With r2SCAN+rVV10, we obtain for the reaction Mo(CO)3(cht·H)* + H2 → MoH(CO)3(cht·H)* + H* (with that H on an atom that held the fragment) on amorphous TiO2 with 4.1 OH per nm², carrying the product of O-H* + Mo(cht)(CO)3 → O-Mo(CO)3(cht·H)* (1.46 nm² cell) (remark: one patch of a glass that a learned potential made) a Bader atomic charge of the O atom taking part in the reaction, at the transition state of -1.13 e and a Bader atomic charge of the Mo atom taking part in the reaction, at the transition state of 1.50 e.